Computed values

r2SCAN+U run on PbFe3O(PO4)3 (P2_1/m, No. 11) finished: saturation magnetic polarisation Js = 0.23 T
DFT-r2SCAN run on K3Ac2PuO6 (C2/m, No. 12) finished: ΔE_hull = 31 meV atom⁻¹, cohesive energy Ec = 5.24 eV atom⁻¹, theoretical density = 6.57 g/cc, energy of formation including the spin-orbit interaction = -2.742 eV atom⁻¹
r2SCAN+U run on Ni3Sn2V(PO4)6 (R3, No. 146) finished: saturation magnetic polarisation Js = 0.081 T
DFT-r2SCAN run on Ba2Ge2Si (C2/m, No. 12) finished: R(450 nm) = 39 %, R(550 nm) = 38 %, R(633 nm) = 42 %, R(650 nm) = 43 %
r2SCAN+rVV10 run on C26H10F2N4Se2 (P-1, No. 2) finished: K0 = 14 GPa
r2SCAN + SOC run on TlAgPb2Cl6 (R3, No. 146) finished: VB spin splitting = 9 meV, k-linear spin-splitting coefficient of the valence band = 0.11 eV Å, spin splitting of the conduction band = 380 meV, CB spin-splitting coefficient α = 1.3 eV Å
DFT-r2SCAN run on LaNi4Sn12 (Im-3, No. 204) finished: Drude plasma energy ħΩ_p = 3.33 eV, Fermi-surface rms average of vF = 5.06 ×10⁵ m/s, resistivity–mean free path product (ρλ) = 24.1 ×10⁻¹⁶ Ω m²
r2SCAN+rVV10 run on C10H8Cl2N2OPb (C2, No. 5) finished: electron effective mass along a direction 10° from [10−1] = 4.0 m_e, conduction-band effective mass along b = 8.8 m_e, electron effective mass along a direction 14° from [101] = 20 m_e
r2SCAN+rVV10 shifted to the HSE06 gap run on Pb3Po2Br2 (C2/m, No. 12) finished: principal index of refraction at λ = 589 nm with vibration direction 26° from c = 3.51, refractive index along the b axis at 589 nm = 5.57, n(589 nm) at 15° from the a axis = 5.51
r2SCAN+U run on Li3Ti3VO8 (C2/m, No. 12) finished: ΔE_hull = 48 meV atom⁻¹, theoretical density = 3.84 g/cc
DFT-r2SCAN run on CaLaON (Pbcm, No. 57) finished: hole effective mass along the c axis = 0.32 m_e, hole effective mass along b = 7.5 m_e
r2SCAN+U run on KNi(SeO4)2 (P-1) finished: net magnetization = 0.0 μB/atom
DFT-r2SCAN run on MnSnTeO6 (P-31c, No. 163), Mössbauer hyperfine parameters of 119Sn finished: tin isomer shift referenced to SnO2 or CaSnO3 = 0.16 mm/s, Sn Mössbauer ΔEQ = -0.63 mm/s, zz component of the Sn electric-field-gradient tensor in its principal axis system = 7.55 ×10²¹ V/m², electric field gradient asymmetry η at the tin nucleus = 0.00
DFT-r2SCAN run on Fe3Co (P2_1/m, No. 11) finished: saturation magnetic polarisation Js = 2.49 T, spin polarization of the density of states at the Fermi level = -40 % [experiment: Fe3Co (phase not stated): saturation magnetisation = 2.504 T (298 K)]
r2SCAN+U run on manganese chromate (MnCrO4) (C2/m, No. 12) finished: ΔE_hull = 85 meV atom⁻¹, theoretical density = 3.65 g/cc
DFT-r2SCAN run on SmCuSn (P6_3mc, No. 186) finished: K0 = 81 GPa
r2SCAN+rVV10 run on C9H16N2O3 (P-1, No. 2) finished: 2p-projected electron count per N site in the occupied bands = 3.2, occupied N 2p band centre relative to the VBM = -4.66 eV
r2SCAN+U run on CuMn2Ti3(PO4)6 (P1, No. 1) finished: zz component of the Cu electric-field-gradient tensor in its principal axis system = 27.8 ×10²¹ V/m², electric field gradient asymmetry η at the copper nucleus = 0.14, abs(CQ) for Cu = 148 MHz, highest pure quadrupole resonance frequency of copper = 74.1 MHz
DFT-r2SCAN run on Re3S4Br (P21/c) finished: ΔE_hull = 0.0 meV atom⁻¹, cohesive energy Ec = 5.15 eV atom⁻¹, theoretical density = 6.64 g/cc, energy of formation including the spin-orbit interaction = -0.645 eV atom⁻¹
r2SCAN+rVV10 run on C7H6CoN4 (C2/c, No. 15) finished: ΔE_hull = 230 meV atom⁻¹, cohesive energy Ec = 5.07 eV atom⁻¹, theoretical density = 1.64 g/cc
DFT-r2SCAN run on LaAu2ZnAl2 (P-3m1, No. 164) finished: zz component of the La electric-field-gradient tensor in its principal axis system = -2.84 ×10²¹ V/m², electric field gradient asymmetry η at the lanthanum nucleus = 0.00, abs(CQ) for La = 14.2 MHz, highest pure quadrupole resonance frequency of lanthanum = 3.04 MHz, zz component of the Zn electric-field-gradient tensor in its principal axis system = -0.51 ×10²¹ V/m², electric field gradient asymmetry η at the zinc nucleus = 0.00
DFT-r2SCAN run on Pt2CuAu8 (C2/m, No. 12) finished: bare Drude plasma energy = 6.46 eV, lowest unscreened intraband plasma energy over electric-field directions = 6.21 eV, ħω of the lowest plasmon = 23.62 eV, −Re(ε)/Im(ε) at a wavelength of 633 nm = 0.53, solar-weighted absorptance of an optically thick sample = 31 %, VLT (10 nm film) = 29 %
DFT-r2SCAN run on Y3Ag4In2 (C2/m, No. 12) finished: bare Drude plasma energy = 3.87 eV, lowest unscreened intraband plasma energy over electric-field directions = 3.34 eV, ħω of the lowest plasmon = 11.62 eV, −Re(ε)/Im(ε) at a wavelength of 633 nm = 0.63, solar-weighted absorptance of an optically thick sample = 39 %, VLT (10 nm film) = 43 %
DFT-r2SCAN run on V2Co2Au (P4/mbm, No. 127) finished: DOS at the Fermi level (SOC included) = 0.81 per eV per atom
r2SCAN+U+rVV10 run on iron(III) bromide (FeBr3) (P1, No. 1) finished: hole effective mass along [100] = 0.93 m_e, mh* at 23° from [110] = 14 m_e
DFT-r2SCAN run on Ti2AlO (P6_3/mmc, No. 194) finished: ε1 at 633 nm = 10, imaginary part of the dielectric function at 633 nm = 22
DFT-r2SCAN run on NbFe4Ag (F-43m) finished: imaginary dielectric function ε2 (interband only) at 0.5 eV = 49, imaginary dielectric function ε2 (interband only) at 0.75 eV = 68, imaginary dielectric function ε2 (interband only) at 1 eV = 61, imaginary dielectric function ε2 (interband only) at 1.25 eV = 40, imaginary dielectric function ε2 (interband only) at 1.5 eV = 31, imaginary dielectric function ε2 (interband only) at 2 eV = 26
DFT-HSE06 run on KAcZn2H8 (P-3) finished: calculated band gap = 4.2 eV
r2SCAN+U run on MgSc2V2O8 (C2, No. 5) finished: saturation magnetic polarisation Js = 0.14 T
r2SCAN+rVV10 run on Na5OI2Br (Immm, No. 71) finished: first-neighbor distance r(Na–O) = 2.25 angstrom, first-neighbor distance r(Na–I) = 3.12 angstrom, first-neighbor distance r(Na–Br) = 3.34 angstrom
DFT-r2SCAN run on Mg3PdAu4 (P4/mmm, No. 123) finished: calculated fundamental gap including spin–orbit effects = 0.00 eV
DFT-r2SCAN run on Au5In4 (C2/m) finished: formation energy from the elements = -0.1 eV atom⁻¹